Calculated properties

According to transition-state theory with Eckart tunneling on CCSD(T)//ωB97X-D3(BJ), the metathesis reaction SiH(CH3)3 + SiH2Cl2 → SiCl(CH3)3 + SiH3Cl in the gas phase (remark: not checked against measurements) has a common logarithm of the high-pressure limiting rate coefficient in cm³ molecule⁻¹ s⁻¹ at 100 °C of -36.5, a common logarithm of the high-pressure limiting rate coefficient in cm³ molecule⁻¹ s⁻¹ at 200 °C of -31.8, a common logarithm of the high-pressure limiting rate coefficient in cm³ molecule⁻¹ s⁻¹ at 300 °C of -28.7 and a common logarithm of the high-pressure limiting rate coefficient in cm³ molecule⁻¹ s⁻¹ at 400 °C of -26.5.

According to transition-state theory with Eckart tunneling on PW6B95-D3(BJ)//ωB97X-D3(BJ), the gas-phase reaction SiCl3(CH2CH2CH3) + Si(O)(OSiH3)3 → SiCl3(CH2CH2CH2) + Si(OH)(OSiH3)3 (second reactant: a molecular model of a non-bridging oxygen, which is an Si-O radical; surface modeled: silica) (remark: not checked against measurements; overstated, as the saddle lies below the reactants) has a common logarithm of the high-pressure limiting rate coefficient in cm³ molecule⁻¹ s⁻¹ at 100 °C of -13.6, a common logarithm of the high-pressure limiting rate coefficient in cm³ molecule⁻¹ s⁻¹ at 200 °C of -14.4, a common logarithm of the high-pressure limiting rate coefficient in cm³ molecule⁻¹ s⁻¹ at 300 °C of -15.0 and a common logarithm of the high-pressure limiting rate coefficient in cm³ molecule⁻¹ s⁻¹ at 400 °C of -15.3.

At the transition-state theory with Eckart tunneling on r2SCAN-D4//ωB97X-D3(BJ) level, the gas-phase abstraction Ir(MeCp)(chd) + H → Ir(cyclo[C(CH2)CHCHCHCH])(chd) + H2 (chd: 1,3-cyclohexadiene) (remark: not checked against measurements) shows a common logarithm of the high-pressure limiting rate coefficient in cm³ molecule⁻¹ s⁻¹ at 100 °C of -11.1, a common logarithm of the high-pressure limiting rate coefficient in cm³ molecule⁻¹ s⁻¹ at 200 °C of -11.1, a common logarithm of the high-pressure limiting rate coefficient in cm³ molecule⁻¹ s⁻¹ at 300 °C of -11.0 and a common logarithm of the high-pressure limiting rate coefficient in cm³ molecule⁻¹ s⁻¹ at 400 °C of -10.9.

At the transition-state theory with Eckart tunneling on PBE0-D3(BJ)//ωB97X-D3(BJ) level, the gas-phase reaction Hf(CH3)2Cp2 + HOSiH2OSiH2OH → Hf(OSiH2OSiH2OH)(CH3)2Cp + CpH (second reactant: a molecular model of a pair of neighbouring silanols; surface modeled: silica) (remark: not checked against measurements; a proton relay through the neighboring OH wasn't searched, and can be far lower; another of the model's groups binds in the highest saddle, which may lie too low; part of the path wasn't followed, so the barrier may be higher) shows a common logarithm of the high-pressure limiting rate coefficient in cm³ molecule⁻¹ s⁻¹ at 100 °C of -22.0, a common logarithm of the high-pressure limiting rate coefficient in cm³ molecule⁻¹ s⁻¹ at 200 °C of -21.0, a common logarithm of the high-pressure limiting rate coefficient in cm³ molecule⁻¹ s⁻¹ at 300 °C of -20.4 and a common logarithm of the high-pressure limiting rate coefficient in cm³ molecule⁻¹ s⁻¹ at 400 °C of -19.8.

According to transition-state theory with Eckart tunneling on r2SCAN-D4//ωB97X-D3(BJ), the gas-phase abstraction Cu(iPr-amd) + CH3 → Cu(CH3CH(CH3)NC(CH2)NCH(CH3)CH3) + CH4 (iPr-amd: N,N'-diisopropylacetamidinate) (remark: not checked against measurements) has a common logarithm of the high-pressure limiting rate coefficient in cm³ molecule⁻¹ s⁻¹ at 100 °C of -16.4, a common logarithm of the high-pressure limiting rate coefficient in cm³ molecule⁻¹ s⁻¹ at 200 °C of -15.9, a common logarithm of the high-pressure limiting rate coefficient in cm³ molecule⁻¹ s⁻¹ at 300 °C of -15.5 and a common logarithm of the high-pressure limiting rate coefficient in cm³ molecule⁻¹ s⁻¹ at 400 °C of -15.2.

At the transition-state theory with Eckart tunneling on PW6B95-D3(BJ)//ωB97X-D3(BJ) level, the protonolysis reaction HfI4(g) + CH3OH(g) → Hf(CH3O)I3(g) + HI(g) (remark: the same calculation in ωB97M-V missed its lab check on rates) shows a common logarithm of the high-pressure limiting rate coefficient in cm³ molecule⁻¹ s⁻¹ at 100 °C of -14.7, a common logarithm of the high-pressure limiting rate coefficient in cm³ molecule⁻¹ s⁻¹ at 200 °C of -14.5, a common logarithm of the high-pressure limiting rate coefficient in cm³ molecule⁻¹ s⁻¹ at 300 °C of -14.3 and a common logarithm of the high-pressure limiting rate coefficient in cm³ molecule⁻¹ s⁻¹ at 400 °C of -14.2.

According to transition-state theory with Eckart tunneling on PW6B95-D3(BJ)//ωB97X-D3(BJ), the gas-phase abstraction Ru(PhEt)(chd) + H → Ru(cyclo[C(CHCH3)CHCHCHCHCH])(chd) + H2 (PhEt: ethylbenzene, chd: 1,3-cyclohexadiene) (remark: not checked against measurements) has a common logarithm of the high-pressure limiting rate coefficient in cm³ molecule⁻¹ s⁻¹ at 100 °C of -13.1, a common logarithm of the high-pressure limiting rate coefficient in cm³ molecule⁻¹ s⁻¹ at 200 °C of -12.7, a common logarithm of the high-pressure limiting rate coefficient in cm³ molecule⁻¹ s⁻¹ at 300 °C of -12.3 and a common logarithm of the high-pressure limiting rate coefficient in cm³ molecule⁻¹ s⁻¹ at 400 °C of -12.1.

At the transition-state theory with Eckart tunneling on r2SCAN-D4//ωB97X-D3(BJ) level, the gas-phase protolysis Rh(cod)Cp + HCOOH → Rh(HCOO)(cod) + CpH (cod: 1,5-cyclooctadiene) (remark: the same calculation in ωB97M-V missed its lab check on rates; part of the path wasn't followed, so the barrier may be higher) shows a common logarithm of the high-pressure limiting rate coefficient in cm³ molecule⁻¹ s⁻¹ at 100 °C of -25.3, a common logarithm of the high-pressure limiting rate coefficient in cm³ molecule⁻¹ s⁻¹ at 200 °C of -23.2, a common logarithm of the high-pressure limiting rate coefficient in cm³ molecule⁻¹ s⁻¹ at 300 °C of -21.8 and a common logarithm of the high-pressure limiting rate coefficient in cm³ molecule⁻¹ s⁻¹ at 400 °C of -20.8.

At the transition-state theory with Eckart tunneling on r2SCAN-D4//ωB97X-D3(BJ) level, the oxidative addition reaction Ir(CH2CHCH2)(CO)3 + HCl → IrH(CH2CHCH2)Cl(CO)3 in the gas phase (remark: the same calculation in ωB97M-V missed its lab check on rates; may be far slower at low pressure) shows a common logarithm of the high-pressure limiting rate coefficient in cm³ molecule⁻¹ s⁻¹ at 100 °C of -25.0, a common logarithm of the high-pressure limiting rate coefficient in cm³ molecule⁻¹ s⁻¹ at 200 °C of -22.4, a common logarithm of the high-pressure limiting rate coefficient in cm³ molecule⁻¹ s⁻¹ at 300 °C of -20.6 and a common logarithm of the high-pressure limiting rate coefficient in cm³ molecule⁻¹ s⁻¹ at 400 °C of -19.4.

According to transition-state theory with Eckart tunneling on CCSD(T)//ωB97X-D3(BJ), the protonolysis reaction TaBr5(g) + HI(g) → TaBr4I(g) + HBr(g) (remark: the same calculation in ωB97M-V missed its lab check on rates; its basis overbinds saddles with such heavy atoms, so the barrier is probably too low) has a common logarithm of the high-pressure limiting rate coefficient in cm³ molecule⁻¹ s⁻¹ at 100 °C of -15.9, a common logarithm of the high-pressure limiting rate coefficient in cm³ molecule⁻¹ s⁻¹ at 200 °C of -15.3, a common logarithm of the high-pressure limiting rate coefficient in cm³ molecule⁻¹ s⁻¹ at 300 °C of -15.0 and a common logarithm of the high-pressure limiting rate coefficient in cm³ molecule⁻¹ s⁻¹ at 400 °C of -14.7.

At the transition-state theory with Eckart tunneling on ωB97M-V//ωB97X-D3(BJ) level, the gas-phase ligand exchange RuCl4 + BH3 → RuHCl3 + BH2Cl (remark: not checked against measurements; in ωB97M-V at 300 °C it's limited by collisions, so only an upper bound; a ground state's spin is unsure; overstated, as the saddle lies below the reactants) shows a common logarithm of the high-pressure limiting rate coefficient in cm³ molecule⁻¹ s⁻¹ at 100 °C of -9.2, a common logarithm of the high-pressure limiting rate coefficient in cm³ molecule⁻¹ s⁻¹ at 200 °C of -9.2, a common logarithm of the high-pressure limiting rate coefficient in cm³ molecule⁻¹ s⁻¹ at 300 °C of -9.1 and a common logarithm of the high-pressure limiting rate coefficient in cm³ molecule⁻¹ s⁻¹ at 400 °C of -9.1.

At the transition-state theory with Eckart tunneling on PW6B95-D3(BJ)//ωB97X-D3(BJ) level, the gas-phase protolysis MoCp(CO)2(NO) + HCOOH → Mo(HCOO)(CO)2(NO) + CpH (remark: the same calculation in ωB97M-V missed its lab check on rates) shows a common logarithm of the high-pressure limiting rate coefficient in cm³ molecule⁻¹ s⁻¹ at 100 °C of -33.0, a common logarithm of the high-pressure limiting rate coefficient in cm³ molecule⁻¹ s⁻¹ at 200 °C of -29.2, a common logarithm of the high-pressure limiting rate coefficient in cm³ molecule⁻¹ s⁻¹ at 300 °C of -26.8 and a common logarithm of the high-pressure limiting rate coefficient in cm³ molecule⁻¹ s⁻¹ at 400 °C of -25.0.

According to transition-state theory with Eckart tunneling on PBE0-D3(BJ)//ωB97X-D3(BJ), the gas-phase reaction Ru(C2H5)Cp(CO)2 + Si(OH)(OSiH3)3 → RuCp(OH)(CO)2 + Si(OSiH3)3(CH2CH3) (second reactant: a molecular model of a lone silanol; surface modeled: silica) (remark: not checked against measurements) has a common logarithm of the high-pressure limiting rate coefficient in cm³ molecule⁻¹ s⁻¹ at 100 °C of -50.7, a common logarithm of the high-pressure limiting rate coefficient in cm³ molecule⁻¹ s⁻¹ at 200 °C of -43.8, a common logarithm of the high-pressure limiting rate coefficient in cm³ molecule⁻¹ s⁻¹ at 300 °C of -39.3 and a common logarithm of the high-pressure limiting rate coefficient in cm³ molecule⁻¹ s⁻¹ at 400 °C of -36.0.

At the transition-state theory with Eckart tunneling on ωB97M-V//ωB97X-D3(BJ) level, the gas-phase reaction Si(OCH3)3(CH2CH2CH3) + SiH3NHSiH3 → Si(OCH3)2(N(SiH3)2)(CH2CH2CH3) + CH3OH (second reactant: a molecular model of an imide bridge; surface modeled: silicon nitride) (remark: not checked against measurements) shows a common logarithm of the high-pressure limiting rate coefficient in cm³ molecule⁻¹ s⁻¹ at 100 °C of -35.5, a common logarithm of the high-pressure limiting rate coefficient in cm³ molecule⁻¹ s⁻¹ at 200 °C of -31.6, a common logarithm of the high-pressure limiting rate coefficient in cm³ molecule⁻¹ s⁻¹ at 300 °C of -29.0 and a common logarithm of the high-pressure limiting rate coefficient in cm³ molecule⁻¹ s⁻¹ at 400 °C of -27.2.

At the transition-state theory with Eckart tunneling on ωB97M-V//ωB97X-D3(BJ) level, the gas-phase addition MoO2(acac)2 + NH3 → MoO(acac)2(NH2)(OH) (acac: acetylacetonate) (remark: not checked against measurements; may be far slower at low pressure) shows a common logarithm of the high-pressure limiting rate coefficient in cm³ molecule⁻¹ s⁻¹ at 100 °C of -33.0, a common logarithm of the high-pressure limiting rate coefficient in cm³ molecule⁻¹ s⁻¹ at 200 °C of -29.1, a common logarithm of the high-pressure limiting rate coefficient in cm³ molecule⁻¹ s⁻¹ at 300 °C of -26.5 and a common logarithm of the high-pressure limiting rate coefficient in cm³ molecule⁻¹ s⁻¹ at 400 °C of -24.6.

At the transition-state theory with Eckart tunneling on PW6B95-D3(BJ)//ωB97X-D3(BJ) level, the gas-phase insertion SiCl(CH3)3 + SiCl2 → CH3SiCl(CH3)SiCl2CH3 (remark: the same calculation in ωB97M-V missed its lab check on rates; may be far slower at low pressure) shows a common logarithm of the high-pressure limiting rate coefficient in cm³ molecule⁻¹ s⁻¹ at 100 °C of -29.6, a common logarithm of the high-pressure limiting rate coefficient in cm³ molecule⁻¹ s⁻¹ at 200 °C of -26.6, a common logarithm of the high-pressure limiting rate coefficient in cm³ molecule⁻¹ s⁻¹ at 300 °C of -24.6 and a common logarithm of the high-pressure limiting rate coefficient in cm³ molecule⁻¹ s⁻¹ at 400 °C of -23.2.

According to transition-state theory with Eckart tunneling on PW6B95-D3(BJ)//ωB97X-D3(BJ), the gas-phase abstraction Ru(Me-amd)2(CO)2 + H → Ru(CH3NC(CH3)NCH2)(Me-amd)(CO)2 + H2 (Me-amd: N,N'-dimethylacetamidinate) (remark: not checked against measurements) has a common logarithm of the high-pressure limiting rate coefficient in cm³ molecule⁻¹ s⁻¹ at 100 °C of -11.2, a common logarithm of the high-pressure limiting rate coefficient in cm³ molecule⁻¹ s⁻¹ at 200 °C of -11.1, a common logarithm of the high-pressure limiting rate coefficient in cm³ molecule⁻¹ s⁻¹ at 300 °C of -11.1 and a common logarithm of the high-pressure limiting rate coefficient in cm³ molecule⁻¹ s⁻¹ at 400 °C of -11.0.

At the transition-state theory with Eckart tunneling on ωB97M-V//ωB97X-D3(BJ) level, the gas-phase ligand exchange SiBr4 + Al(CH3)2Cl → SiBr3Cl + Al(CH3)2Br (remark: not checked against measurements) shows a common logarithm of the high-pressure limiting rate coefficient in cm³ molecule⁻¹ s⁻¹ at 100 °C of -24.2, a common logarithm of the high-pressure limiting rate coefficient in cm³ molecule⁻¹ s⁻¹ at 200 °C of -22.3, a common logarithm of the high-pressure limiting rate coefficient in cm³ molecule⁻¹ s⁻¹ at 300 °C of -21.0 and a common logarithm of the high-pressure limiting rate coefficient in cm³ molecule⁻¹ s⁻¹ at 400 °C of -20.0.

According to transition-state theory with Eckart tunneling on CCSD(T)//ωB97X-D3(BJ), the formation of ZrF3 and HF from ZrF4 and a free H atom via gas-phase abstraction (remark: not checked against measurements; its basis overbinds saddles with such heavy atoms, so the barrier is probably too low) has a common logarithm of the high-pressure limiting rate coefficient in cm³ molecule⁻¹ s⁻¹ at 100 °C of -23.7, a common logarithm of the high-pressure limiting rate coefficient in cm³ molecule⁻¹ s⁻¹ at 200 °C of -20.8, a common logarithm of the high-pressure limiting rate coefficient in cm³ molecule⁻¹ s⁻¹ at 300 °C of -18.9 and a common logarithm of the high-pressure limiting rate coefficient in cm³ molecule⁻¹ s⁻¹ at 400 °C of -17.5.

At the transition-state theory with Eckart tunneling on ωB97M-V//ωB97X-D3(BJ) level, the gas-phase reaction Si(CH3)2(N(CH3)2)2 + HOSiH2OSiH2OH → Si(CH3)2(N(CH3)2)(OSiH2OSiH2OH) + HN(CH3)2 (second reactant: a molecular model of a pair of neighbouring silanols; surface modeled: silica) (remark: not checked against measurements; a proton relay through the neighboring OH wasn't searched, and can be far lower; part of the path wasn't followed, so the barrier may be higher) shows a common logarithm of the high-pressure limiting rate coefficient in cm³ molecule⁻¹ s⁻¹ at 100 °C of -21.2, a common logarithm of the high-pressure limiting rate coefficient in cm³ molecule⁻¹ s⁻¹ at 200 °C of -20.5, a common logarithm of the high-pressure limiting rate coefficient in cm³ molecule⁻¹ s⁻¹ at 300 °C of -20.0 and a common logarithm of the high-pressure limiting rate coefficient in cm³ molecule⁻¹ s⁻¹ at 400 °C of -19.6.

At the transition-state theory with Eckart tunneling on PBE0-D3(BJ)//ωB97X-D3(BJ) level, the gas-phase silylation Ru(acac)2(CO)2 + Si2H6 → Ru(SiH3)(acac)(CO)2 + SiH3OC(CH3)(CHC(CH3)(O)) (acac: acetylacetonate) (remark: not checked against measurements; part of the path wasn't followed, so the barrier may be higher; a far lower saddle may exist) shows a common logarithm of the high-pressure limiting rate coefficient in cm³ molecule⁻¹ s⁻¹ at 100 °C of -34.3, a common logarithm of the high-pressure limiting rate coefficient in cm³ molecule⁻¹ s⁻¹ at 200 °C of -30.3, a common logarithm of the high-pressure limiting rate coefficient in cm³ molecule⁻¹ s⁻¹ at 300 °C of -27.6 and a common logarithm of the high-pressure limiting rate coefficient in cm³ molecule⁻¹ s⁻¹ at 400 °C of -25.7.

According to transition-state theory with Eckart tunneling on PW6B95-D3(BJ)//ωB97X-D3(BJ), the gas-phase oxygen transfer Ru(C2H5)Cp(CO) + N2O → RuO(C2H5)Cp(CO) + N2 (remark: the same calculation in ωB97M-V missed its lab check on rates; needs a change of spin, so may be far slower) has a log10 of the singlet-channel high-pressure limiting rate coefficient in cm³ molecule⁻¹ s⁻¹ at 100 °C of -30.9, a log10 of the singlet-channel high-pressure limiting rate coefficient in cm³ molecule⁻¹ s⁻¹ at 200 °C of -27.2, a log10 of the singlet-channel high-pressure limiting rate coefficient in cm³ molecule⁻¹ s⁻¹ at 300 °C of -24.7 and a log10 of the singlet-channel high-pressure limiting rate coefficient in cm³ molecule⁻¹ s⁻¹ at 400 °C of -22.9.

According to transition-state theory with Eckart tunneling on r2SCAN-D4//ωB97X-D3(BJ), the metathesis reaction SiH2Cl2 + SiH3N(CH3)2 → SiHCl2N(CH3)2 + SiH4 in the gas phase (remark: not checked against measurements; part of the path wasn't followed, so the barrier may be higher) has a common logarithm of the high-pressure limiting rate coefficient in cm³ molecule⁻¹ s⁻¹ at 100 °C of -25.2, a common logarithm of the high-pressure limiting rate coefficient in cm³ molecule⁻¹ s⁻¹ at 200 °C of -23.2, a common logarithm of the high-pressure limiting rate coefficient in cm³ molecule⁻¹ s⁻¹ at 300 °C of -21.9 and a common logarithm of the high-pressure limiting rate coefficient in cm³ molecule⁻¹ s⁻¹ at 400 °C of -20.9.

At the transition-state theory with Eckart tunneling on PW6B95-D3(BJ)//ωB97X-D3(BJ) level, the gas-phase reaction CoCp(CO)2 + Si(NH2)4 → Co(NHSi(NH2)3)(CO)2 + CpH (second reactant: a molecular model of an amino group; surface modeled: silicon nitride) (remark: not checked against measurements; another of the model's groups binds in the highest saddle, which may lie too low; needs a change of spin, so may be far slower) shows a base-10 logarithm of the bimolecular rate constant in cm³ molecule⁻¹ s⁻¹ for the triplet path at 100 °C in the high-pressure limit of -32.4, a base-10 logarithm of the bimolecular rate constant in cm³ molecule⁻¹ s⁻¹ for the triplet path at 200 °C in the high-pressure limit of -28.5, a base-10 logarithm of the bimolecular rate constant in cm³ molecule⁻¹ s⁻¹ for the triplet path at 300 °C in the high-pressure limit of -26.0 and a base-10 logarithm of the bimolecular rate constant in cm³ molecule⁻¹ s⁻¹ for the triplet path at 400 °C in the high-pressure limit of -24.2.

At the transition-state theory with Eckart tunneling on ωB97M-V//ωB97X-D3(BJ) level, the silyl-transfer reaction AlF3 + SiH4 → Al(SiH3)F2 + HF in the gas phase (remark: not checked against measurements) shows a common logarithm of the high-pressure limiting rate coefficient in cm³ molecule⁻¹ s⁻¹ at 100 °C of -35.1, a common logarithm of the high-pressure limiting rate coefficient in cm³ molecule⁻¹ s⁻¹ at 200 °C of -30.2, a common logarithm of the high-pressure limiting rate coefficient in cm³ molecule⁻¹ s⁻¹ at 300 °C of -27.0 and a common logarithm of the high-pressure limiting rate coefficient in cm³ molecule⁻¹ s⁻¹ at 400 °C of -24.7.

According to transition-state theory with Eckart tunneling on PBE0-D3(BJ)//ωB97X-D3(BJ), the gas-phase abstraction Ru(acac)2(CO)2 + H → Ru(CH3C(O)CHC(CH2)O)(acac)(CO)2 + H2 (acac: acetylacetonate) (remark: not checked against measurements) has a common logarithm of the high-pressure limiting rate coefficient in cm³ molecule⁻¹ s⁻¹ at 100 °C of -12.9, a common logarithm of the high-pressure limiting rate coefficient in cm³ molecule⁻¹ s⁻¹ at 200 °C of -12.5, a common logarithm of the high-pressure limiting rate coefficient in cm³ molecule⁻¹ s⁻¹ at 300 °C of -12.2 and a common logarithm of the high-pressure limiting rate coefficient in cm³ molecule⁻¹ s⁻¹ at 400 °C of -11.9.

At the transition-state theory with Eckart tunneling on CCSD(T)//ωB97X-D3(BJ) level, the gas-phase abstraction GeH4 + CH3 → GeH3 + CH4 (remark: this method's rates of abstraction were about tenfold off measurements; its basis overbinds saddles with such heavy atoms, so the barrier is probably too low) shows a common logarithm of the high-pressure limiting rate coefficient in cm³ molecule⁻¹ s⁻¹ at 100 °C of -14.8, a common logarithm of the high-pressure limiting rate coefficient in cm³ molecule⁻¹ s⁻¹ at 200 °C of -14.0, a common logarithm of the high-pressure limiting rate coefficient in cm³ molecule⁻¹ s⁻¹ at 300 °C of -13.4 and a common logarithm of the high-pressure limiting rate coefficient in cm³ molecule⁻¹ s⁻¹ at 400 °C of -12.9.

According to transition-state theory with Eckart tunneling on r2SCAN-D4//ωB97X-D3(BJ), the gas-phase reaction MoOCl4 + C6H5OH → Mo(OC6H5)(OH)Cl4 (second reactant: a molecular model of a phenolic hydroxyl; surface modeled: an oxidised carbon mask, or a resist) (remark: not checked against measurements) has a common logarithm of the high-pressure limiting rate coefficient in cm³ molecule⁻¹ s⁻¹ at 100 °C of -25.4, a common logarithm of the high-pressure limiting rate coefficient in cm³ molecule⁻¹ s⁻¹ at 200 °C of -23.5, a common logarithm of the high-pressure limiting rate coefficient in cm³ molecule⁻¹ s⁻¹ at 300 °C of -22.1 and a common logarithm of the high-pressure limiting rate coefficient in cm³ molecule⁻¹ s⁻¹ at 400 °C of -21.2.

According to transition-state theory with Eckart tunneling on CCSD(T)//ωB97X-D3(BJ), the gas-phase silylation MoCl4 + SiH4 → Mo(SiH3)Cl3 + HCl (remark: not checked against measurements; its basis overbinds saddles with such heavy atoms, so the barrier is probably too low) has a common logarithm of the high-pressure limiting rate coefficient in cm³ molecule⁻¹ s⁻¹ at 100 °C of -31.3, a common logarithm of the high-pressure limiting rate coefficient in cm³ molecule⁻¹ s⁻¹ at 200 °C of -27.3, a common logarithm of the high-pressure limiting rate coefficient in cm³ molecule⁻¹ s⁻¹ at 300 °C of -24.6 and a common logarithm of the high-pressure limiting rate coefficient in cm³ molecule⁻¹ s⁻¹ at 400 °C of -22.7.

At the transition-state theory with Eckart tunneling on ωB97M-V//ωB97X-D3(BJ) level, the gas-phase reaction CH3CH2SH + SiH(OSiH3)3 → H2 + Si(OSiH3)3(SCH2CH3) (second reactant: a molecular model of a hydride; surface modeled: silica) (remark: not checked against measurements) shows a common logarithm of the high-pressure limiting rate coefficient in cm³ molecule⁻¹ s⁻¹ at 100 °C of -42.5, a common logarithm of the high-pressure limiting rate coefficient in cm³ molecule⁻¹ s⁻¹ at 200 °C of -37.0, a common logarithm of the high-pressure limiting rate coefficient in cm³ molecule⁻¹ s⁻¹ at 300 °C of -33.4 and a common logarithm of the high-pressure limiting rate coefficient in cm³ molecule⁻¹ s⁻¹ at 400 °C of -30.7.

According to transition-state theory with Eckart tunneling on r2SCAN-D4//ωB97X-D3(BJ), the gas-phase ligand exchange Ru(EtCp)2 + Al(CH3)3 → Ru(EtCp)(CH3) + Al(EtCp)(CH3)2 (remark: not checked against measurements; in ωB97M-V at 300 °C it's limited by the products' separation, so only an upper bound) has a common logarithm of the high-pressure limiting rate coefficient in cm³ molecule⁻¹ s⁻¹ at 100 °C of -48.4, a common logarithm of the high-pressure limiting rate coefficient in cm³ molecule⁻¹ s⁻¹ at 200 °C of -39.7, a common logarithm of the high-pressure limiting rate coefficient in cm³ molecule⁻¹ s⁻¹ at 300 °C of -34.0 and a common logarithm of the high-pressure limiting rate coefficient in cm³ molecule⁻¹ s⁻¹ at 400 °C of -30.4.

According to transition-state theory with Eckart tunneling on PW6B95-D3(BJ)//ωB97X-D3(BJ), the gas-phase reaction NH3 + Si(OH)(OSiH3)3 → H2O + Si(NH2)(OSiH3)3 (second reactant: a molecular model of a lone silanol; surface modeled: silica) (remark: not checked against measurements) has a common logarithm of the high-pressure limiting rate coefficient in cm³ molecule⁻¹ s⁻¹ at 100 °C of -33.6, a common logarithm of the high-pressure limiting rate coefficient in cm³ molecule⁻¹ s⁻¹ at 200 °C of -29.7, a common logarithm of the high-pressure limiting rate coefficient in cm³ molecule⁻¹ s⁻¹ at 300 °C of -27.1 and a common logarithm of the high-pressure limiting rate coefficient in cm³ molecule⁻¹ s⁻¹ at 400 °C of -25.2.